First-principles data

| compound | space group | case | theory | remark | result |
|---|---|---|---|---|---|
| CaPdAs2 | Cmcm | (001) surface, 6.9 Å film | HSE06 | - | electronic DOS in a window of about ±0.2 eV centered on the Fermi energy 0.394 states/eV per atom |
| Al2Cr | - | (001) film, about 12 Å thick, with In for the outermost Al | HSE06 | - | electronic DOS in a window of about ±0.2 eV centered on the Fermi energy 0.361 states/eV per atom; spin polarization ratio near the Fermi energy -11.36 %; maximum site-projected spin moment 3.631 Bohr magnetons |
| ZnAu5Sr | - | (100) film, about 11 Å thick, with Pt for the outermost Au | MS-B86bl | doubtful | electronic DOS in a window of about ±0.2 eV centered on the Fermi energy 0.305 states/eV per atom |
| tetragonal PtB(100) slab | I4/mmm, No. 139 | 9.5 Å film | r2SCAN+D3(BJ)-ATM+SOC | - | electronic DOS in a window of about ±0.2 eV centered on the Fermi energy 0.283 states/eV per atom |
| rutile VO2 | P42/mnm | (101) surface, 4.8 Å film | r2SCAN | - | electronic DOS in a window of about ±0.2 eV centered on the Fermi energy 0.221 states/eV per atom; spin polarization ratio near the Fermi energy 100 %; maximum site-projected spin moment 0.898 Bohr magnetons |
| rhombohedral Zr4Hf2Sc(10-11) slab | R-3m, No. 166 | 8.2 Å film | PBEsol | - | electronic DOS in a window of about ±0.2 eV centered on the Fermi energy 1.442 states/eV per atom |
| tetragonal Sc4SiTe3(100) slab | I4/mmm, No. 139 | 11.4 Å film | HSE06 | - | electronic DOS in a window of about ±0.2 eV centered on the Fermi energy 0.367 states/eV per atom |
| Ba3Sr2Ca | Cmmm | (100) surface, 16.6 Å film | SG4 | doubtful | electronic DOS in a window of about ±0.2 eV centered on the Fermi energy 1.377 states/eV per atom |